compound	symmetry	system	theory	remark	mean magnitude of the group velocity on the Fermi surface [10⁵ m/s]
Zr₂NiIn	P4/mmm	-	mBEEF	-	3.122
Zr2RuZn	P4/mmm	-	vdW-DF3-opt1	doubtful	3.367
ZrIr2Li	P4/mmm	on the lattice of ZrIr2Zn	DFT (LDA)	doubtful	4.650
MgSn	Pm-3m	on the lattice of InSn	HSE03	doubtful	13.68
Ca₂AgCd	P4/mmm	-	DFT-r2SCAN	doubtful	5.721
CuSnSb₂	Cmmm	-	DFT-HSE06	doubtful	9.224
Ti₃Au	I4/mmm	-	rev-vdW-DF2	doubtful	1.770
delafossite PtCoO₂	-	-	vdW-DF-cx	-	5.381
SrYAg₂	P4/mmm	-	MS-B86bl	-	4.529
CrB-type SrSi	Cmcm	-	MS-B86bl	doubtful	3.803
PtZn₂	I4/mmm	on the lattice of PtAu2	rMS-RPBEl	doubtful	8.347
Zn₂SbTe	P6̄m2	-	WC	doubtful	8.921